Simulation summary

Q: What does LDA give for monoclinic In2Ag3Sn2 (space group No. 12) (+0.75% shear strain between [100] and [010])?
A: The density of states N(E) averaged over approximately EF ± 0.2 eV is 0.352 states/eV per atom.

Task: estimate the rev-vdW-DF2 result for rhombohedral Ge2BiSbTe5 (space group No. 160) (-0.8% biaxial strain in the (0001) plane).
Answer: a-axis length 4.225 Å, c-axis length 54.01 Å, density 6.646 g cm⁻³, average distance from each atom to its closest neighbor 2.964 Å, minimum first-shell coordination distance d_min of Bi 3.078 Å and longest Bi bond length in the first coordination shell 3.206 Å

Q: What does PET-OMAD-S (machine-learned potential) give for monoclinic BiSbSe3 (space group No. 9) (remark: doubtful: it relaxed to a cell whose proportions differ from the given one's by over 8%)?
A: The formation energy from the elements is -0.2 eV atom⁻¹.

Q: What does PET-OMat-S (machine-learned potential) give for cubic RuWNiAl (space group No. 216)?
A: The min. optical phonon freq. at Γ (imag. as negative) is 141.3 cm⁻¹.